Computed values

crystal; case; method; remark; activation barrier relative to the adsorbed reactant [eV]; saddle-point energy with respect to the gaseous reactant [eV]
reaction Ni(Me-amd)2* → Ni(Me-amd)* + Me-amd* on Ni/Si-terminated NiSi(111); Me-amd: N,N'-dimethylacetamidinate; r2SCAN+rVV10//rev-vdW-DF2; the same calculation in rev-vdW-DF2 missed its lab check; 0.25; -5.09